Computed values

Formula  Space group  System  Method  Remark  Result
pristine W(110) after an uptake of 7.1 Cl atoms nm⁻²  -  recoil ejection of W from the surface, kick along the outward normal to the W atom, which has 10 W-W and 2 W-Cl bonds to the surface and lies 1.93 Å below the highest atom, 0.85 nm² cell at 0 K, one trajectory after a recoil of 13.18 eV  r2SCAN molecular dynamics  -  increase in potential energy at t = 157.51 fs 10.20 eV; increase in potential energy at t = 202.17 fs 9.92 eV; increase in potential energy at t = 260.22 fs 10.71 eV; increase in potential energy at t = 367.31 fs 10.20 eV
zinc blende InP  F-43m, No. 216  complex formed by O substituting for P and Sn substituting for In, charge 0, C3v symmetry, local vibrational mode: the 2nd highest of 2, in a phonon gap  RPBE at r2SCAN's lattice  its lab check passed, but had no case like this  harmonic wavenumber for a supercell of 64 lattice sites with single-k-point sampling 175 cm^-1
monoclinic ZrO2  P21/c  Li on Zr's site, charge -1, atom: O with 1 O at 1.49 Å, 1 Li at 2.08 Å and 1 Zr at 2.17 Å, 2.1 Å from the defect  r2SCAN meta-GGA  -  ground-state Bader charge of O -0.71 e; defect-induced change in the Bader charge on oxygen 0.59 e
Si2Cl6* → 2 SiCl3* over Si-precovered, Si-terminated Mo3Si(110) at an extra Si density of 8.9 nm⁻²  -  1.35 nm² cell  harmonic transition-state theory on RPBE//rev-vdW-DF2  the path may rise further; only an estimate, as no saddle converged; may be too fast, as any rise to the separated fragments isn't counted; the reactant is unbound in this method, so this means little  decadic logarithm of the forward rate coefficient in s⁻¹ at 200 °C 1.5; decadic logarithm of the forward rate coefficient in s⁻¹ at 300 °C 3.4; decadic logarithm of the forward rate coefficient in s⁻¹ at 400 °C 4.7
α-cristobalite SiO2(101) with 4.9 single silanols per nm²  -  C atom (bonded to 3 C and Sc; one of 2 alike) of intact adsorbed Sc(MeCp)3, coverage 0.61 per nm²  HSE06 ΔSCF on r2SCAN+rVV10 geometries  its lab check passed, but had no case like this; partly dissociated, with a bond stretched by over 18%  C 1s core-level binding energy (CLBE, from the surface's pre-adsorption vacuum level, aligned to one measured peak) 289.46 eV
clean (100) surface of germanium with p(2×2) ordering of buckled dimers  -  Mo atom (bonded to O and 4 Cl) of intact adsorbed MoOCl4, coverage 0.78 per nm²  r2SCAN on r2SCAN+rVV10 geometries  at best metastable, as a reacted form is lower; less sure, as electrons probably drifted into a level that the hole pulls down  final-state partial charge on Mo from Bader analysis, including the charge of the core hole 1.68 e; number of electrons gained by the adsorbate on core-hole formation from Bader analysis, which overestimates the charge transfer 0.58
dissociation of adsorbed Rh(acac)(CO)2 into adsorbed Rh(acac)(CO) and CO on Rh(211) holding 4.5 Si adatoms per nm²  -  1.78 nm² cell, acac: acetylacetonate  harmonic transition-state theory on r2SCAN+rVV10//rev-vdW-DF2  the same calculation in rev-vdW-DF2 missed its lab check on clean surfaces' barriers; the slab's lower magnetic state isn't used; may be too fast, as any rise to the separated fragments isn't counted  decadic logarithm of the forward rate coefficient in s⁻¹ at 200 °C 3.5; decadic logarithm of the forward rate coefficient in s⁻¹ at 300 °C 4.9; decadic logarithm of the forward rate coefficient in s⁻¹ at 400 °C 5.9; log10 of the reaction probability per gas-surface collision at 300 °C 0.0
monoclinic HfO2  -  complex formed by C substituting for O and Ca substituting for Hf, charge -1, spin 1/2, on the O site with 3 Hf at a mean 2.08 Å, about C1 symmetry, nucleus: Hf with 6 O at 2.03 to 2.28 Å and 1 C at 2.22 Å, 2.22 Å from the atom with the most spin  DD-PBE0 on HSE06 geometries  the isotropic part lacks core polarization  isotropic hyperfine coupling constant of ¹⁷⁷Hf -19.4 MHz; axial part (A∥ − A_iso)/2 of the ¹⁷⁷Hf hyperfine tensor 1.37 MHz
reaction Cu(hfac)(cod)* → Cu(hfac)* + cod* on Al-terminated θ-CuAl2(001) precovered with 3.8 CH3 per nm²  -  1.83 nm² cell, cod: 1,5-cyclooctadiene, hfac: hexafluoroacetylacetonate  rev-vdW-DF2  this method missed its lab check on clean surfaces' barriers; the saddle has no imaginary mode on a rigid slab; the surface itself rearranges; the search may have missed a lower arrangement of the layer; the clean surface's value is doubtful; further bonds break past the saddle  ΔΔE_TS (covered − clean, each vs. gas phase) -0.06 eV
4H-SiC  -  complex formed by Mg substituting for Si and a C interstitial, 4H polytype, charge +1, spin 1/2, on the quasi-cubic site of Si, about Cs symmetry, nucleus: C with 4 Si at 1.88 to 1.89 Å, 4.14 Å from the atom with the most spin  HSE06 hybrid DFT  -  ¹³C hyperfine tensor eigenvalue with the smallest absolute value 16.6 MHz; intermediate-magnitude principal value of the ¹³C hyperfine tensor 16.9 MHz; ¹³C hyperfine principal value A_zz (largest in magnitude) 26.8 MHz; core-polarization contribution to the ¹³C isotropic hyperfine coupling constant -3.25 MHz
aqueous-phase Si–Br bond breaking induced by the HF2⁻ ion in Si(SiH3)3–Br (model cluster for halogen-etched silicon)  -  2 further explicit waters, etchant at 1 mol/L, associative path  ωB97M-V/SMD//B3LYP-D4  this method missed its lab check; rough, as its top isn't a saddle  gas-phase electronic energy component of the Gibbs free energy of activation at 25 °C -64.8 kJ/mol; implicit solvation term in ΔG‡ (25 °C) 42.5 kJ/mol; vibrational zero-point term in the activation Gibbs energy at T = 25 °C 3.7 kJ/mol; thermal enthalpy contribution to ΔG‡ at 25 °C 2.8 kJ/mol; entropy correction (-TΔS) to the Gibbs activation energy at 25 °C 44.9 kJ/mol
Si(110) capped by a monolayer of H, one on each topmost Si  -  etch step OH(g) → OH (on the site's own Si and its neighbour Si), with the surface's Si-Si parted (the first reaction of OH• near the Si-Si back bond of (*Si)(*SiH)2Si(OH)), 1.25 nm² cell  HSE06-D3(BJ)//r2SCAN+rVV10 with a CCSD(T) cluster correction  not checked against measurements  product energy with respect to the separated reactants -1.89 eV
Mo(110) (clean)  -  band of the antisymmetric stretch of H bonded to Mo and Si (mixed with the symmetric stretch of H bonded to Mo and Si; 2 modes per cell) at the reacting site before the step Cl* + SiH3* → SiH3Cl (earlier: SiH3Cl dissociates at its bond to Cl), 1.1 nm² cell  r2SCAN+rVV10  such values missed their lab check in r2SCAN+rVV10  harmonic vibrational frequency (intensity-weighted average) 1054 cm^-1; harmonic frequency with H replaced by D 756 cm^-1
a-InGaZnO4 (cooling rate 3 K/ps)  -  O atom (neighbours Ga at 1.91 Å (which has 5 O), In at 2.09 Å (6 O), Zn at 2.09 Å (5 O), In at 2.29 Å (6 O)), defect-free, quenched sample 5, 1 eV broadening, energy scale calibrated to ZnO's measured peak  LAK with a full core hole on r2SCAN geometries  such values missed their lab check; a learned potential made the glass  X-ray absorption onset E_onset at the O K edge (0.25 Mb criterion) 532.23 eV; spectral centroid E_c of the oxygen K-edge absorption in the range 528 to 548 eV 538.48 eV; position of the 1st of 3 absorption peaks at the O K edge 534.5 eV; absorption peak position E_peak at the O K edge (peak 2 of 3) 537.5 eV; O K-edge absorption peak energy (3rd of 3 peaks) 539.9 eV
bare rutile TiO2(110)  -  reaction AlMe3 → AlMe2* + Me* (dissociative adsorption), 1.15 nm² cell  r2SCAN+rVV10  this method missed its lab check on barriers; a barrierless path may exist; sensitive to the slab's thickness  activation barrier relative to the adsorbed state 0.08 eV; energy of the transition state above the separated reactants -1.49 eV
atomic H on the Si/Ti-terminated TiSi(210) surface  -  axes b < c < a, 1.0 H atoms/nm², most stable site  rev-vdW-DF2  -  ν_min(H) (lowest of 3 modes, fixed host) 667 cm^-1; middle of the three vibrational frequencies of H (host atoms fixed) 924 cm^-1; H local vibrational mode (LVM) frequency, highest of three, host frozen 1190 cm^-1